Computed values

Q: What does r2SCAN+rVV10//rev-vdW-DF2 give for *CH₃OH → *CH₃ + *OH on the Al-terminated (100) facet of NiAl (remark: not checked against measurements)?
A: The ΔE of reaction with adsorbates at infinite separation is -2.42 eV.

Task: estimate the PBEsol on HSE06 geometries result for Ga on Al's site next to interstitial O in alpha-Al2O3 (R-3c) (charge +1, spin 1/2, about C1 symmetry, nucleus: O with 4 Al at 1.85 to 2.05 Å, 2.26 Å from the atom with the most spin).
Answer: isotropic ¹⁷O hyperfine constant A_iso -20.6 MHz, electron–nuclear dipolar coupling constant T for ¹⁷O (A∥ = A_iso + 2T) -23.1 MHz, eQV_zz/h at the ¹⁷O nucleus 1.18 MHz and spin-up minus spin-down electron count in the atom's Voronoi cell 0.140 electrons

Q: What does r2SCAN+rVV10 give for a C atom (bonded to 3 H and N; one of 4 alike) of intact adsorbed Zr(NEtMe)4 on bare Si(100), with buckled dimers (p(2×2)) (coverage 0.42 per nm²) (remark: partly dissociated, with a bond stretched by over 18%)?
A: The d_min(C–H) is 1.09 Å, the longest C–H bond length is 1.10 Å, the length of the C–N bond is 1.45 Å and the height above the topmost non-hydrogen atom of the adsorbate-free surface is 4.8 Å.

Task: estimate the rev-vdW-DF2 result for NiCl2 adsorbed on Ni/Si-terminated NiSi(111) precovered with 6.9 Cl per nm² (1.16 nm² cell) (remark: this method missed its lab check on clean surfaces; the layer rearranges into a higher form than its reference, and a lower one may exist; it may split as it lands).
Answer: ΔΔE_ads vs. clean surface (positive = weaker binding) 1.66 eV

Task: estimate the r2SCAN result for a Ga atom (bonded to 4 O; to 5 O without the defect; 2.20 Å from the defect) at an O vacancy holding one H (charge +1; as H on metal; the missing O was bonded to 1 In and 2 Ga; nearest metals Ga at 1.7 Å, Ga at 2.2 Å, In at 2.3 Å, In at 3.0 Å and Zn at 3.4 Å) in amorphous indium gallium zinc oxide with an atomic ratio of In:Ga:Zn = 2:1:1 (remark: such values missed their lab check; a learned potential made the glass).
Answer: quadrupole interaction constant C_Q of the ⁷¹Ga nucleus 27.5 MHz and quadrupole asymmetry parameter η 0.35

Task: estimate the rev-vdW-DF2 result for the elementary step H₂* → 2 H* on the Al/Ir-terminated (110) surface of IrAl bearing 11.7 preadsorbed H per nm² (1.02 nm² of surface per periodic cell).
Answer: dTS(H–H) of the breaking bond 1.13 Å, magnitude of the imaginary frequency at the transition state in the rigid-slab approximation 1025 cm⁻¹, transition-state net Bader charge of the adsorbate -0.46 e and ZPE correction to Ea,fwd 0.01 eV

Task: estimate the G0W0@ωB97X-D3(BJ)//ωB97X-D3(BJ) result for gaseous BiPh2 (name: diphenylbismuth) (remark: not checked against measurements).
Answer: IE of occupied level 19, numbered from the top with degenerate levels merged 19.2 eV, IE of occupied level 20, numbered from the top with degenerate levels merged 19.4 eV, IE of occupied level 21, numbered from the top with degenerate levels merged 19.5 eV, IE of occupied level 22, numbered from the top with degenerate levels merged 19.6 eV, IE of occupied level 23, numbered from the top with degenerate levels merged 23.3 eV and IE of occupied level 24, numbered from the top with degenerate levels merged 26.1 eV

Q: What does HSE06 on r2SCAN geometries give for a Zn atom (bonded to 4 O; 3.88 Å from the defect) at interstitial H (charge -1; as H on metal; nearest metals Zn at 1.6 Å, Zn at 1.8 Å, Ga at 3.2 Å, Ga at 3.4 Å and Zn at 3.5 Å) in amorphous Ga-Zn-O with Ga:Zn = 1:2 (remark: such values missed their lab check; a learned potential made the glass; usually not the lowest form at this charge; includes a lasting rearrangement of the glass; the sign means little, as η is near 1)?
A: The C_Q(⁶⁷Zn) is 11.8 MHz.

Q: What does r2SCAN give for Fe on Si's site in beta-Si3N4 (P63/m) (in its lowest form at each charge) (remark: the spin is unsure; the supercell may bias an open shell's anisotropy; a doubtful electronic state; not checked against measurements)?
A: The rate of change of formation energy with (001) in-plane biaxial tensile strain at charge 0 is -101 meV/%, the strain derivative of the defect formation energy for uniaxial stress along [100] (tensile strain positive), charge state 0, minimum over defect orientations is -64 meV/% and the rate of change of the formation energy with uniaxial-stress tensile strain along [100], q = 0, highest value over orientations is 8 meV/%.

Task: estimate the RPBE//rev-vdW-DF2 result for adsorbed SiH₂I on Si-terminated NbSi₂(10-12) carrying 16.3 pre-adsorbed F per nm² (1.53 nm² of surface per periodic cell) (remark: the same calculation in rev-vdW-DF2 missed its lab check on clean surfaces; the surface itself rearranges; the layer rearranges into a higher form than its reference, and a lower one may exist; an adsorbed state may be short-lived; a bond is so stretched that an adsorbate may be little more than its pieces; the layer has a lower arrangement that the search missed; may include a further rebuilding of the surface; the clean surface was searched harder than the layer).
Answer: ΔΔE_ads vs. clean surface (positive = weaker binding) 1.82 eV

Q: What does HISS give for the As vacancy in zinc-blende AlAs (spin-polarized, total moment 1 μB at charge state +2 and 0 μB at charge state +1) (remark: one charge is never the lowest (negative U); this method missed its lab check)?
A: The (+2/+1) double donor level above the valence band is 0.50 eV and the (+2/+1) double donor level below the conduction band is 1.88 eV.

Q: What does HISS give for substitutional As on the O site in baddeleyite (O₂Zr) (O sublattice position coordinated by 4 Zr atoms, mean separation 2.21 Å, total spin magnetization 0 μB (charge state +3), 1 μB (charge state +2), metastable state of the +2 defect) (remark: it has rearranged away from the named sites; one charge is never the lowest (negative U))?
A: The configuration-coordinate difference ΔQ between the q = +3 and q = +2 equilibrium geometries is 1.90 amu^½ Å and the maximum atomic displacement between charge states +3 and +2 is 0.14 Å.